First-principles data

- Al2AgBa (R-3m, no. 166): PBEsol (remark: doubtful) Drude plasma energy (in the basal plane) 4.991 eV, Drude plasma energy (along c) 3.120 eV
- MoNi4 (I4/m): PBEsol (remark: doubtful) Drude plasma energy (in the basal plane) 2.975 eV
- NiTaSi4 (R-3m, no. 166): r2SCAN (remark: doubtful) Drude plasma energy (in the basal plane) 4.577 eV, Drude plasma energy (along c) 5.368 eV, resistivity times mean free path, ρλ (along c) 10.96 10⁻¹⁶ Ω m²
- ZnRhPtTi (I-4m2, no. 119): PBEsol (remark: doubtful) Drude plasma energy (in the basal plane) 2.872 eV